## mercury neptunium oxide (HgNpO4) [Cmmm, #65]
r2SCAN+U results
energy of formation: -2.07 eV/atom